Simulation summary

Crystal & Symmetry & Case & Method & Distance between the Cd-S neighbours that the load stretches most (at 17.5% shear strain) [Å] & Distance between the Cd-S neighbours that the load stretches most (at 21% shear strain) [Å] & Distance between the Cd-S neighbours that the load stretches most (at 24.5% shear strain) [Å] & Distance between the Cd-S neighbours that the load stretches most (at 28% shear strain) [Å] & Distance between the Cd-S neighbours that the load stretches most (at 31.5% shear strain) [Å] & Distance between the Cd-S neighbours that the load stretches most (at 35% shear strain) [Å] \\
\hline
cadmium sulfide & P6_3mc & wurtzite, (0001)[1-100] shear, all other stress components relaxed & r2SCAN & 2.573 & 2.587 & 2.606 & 2.632 & 2.672 & 2.749 \\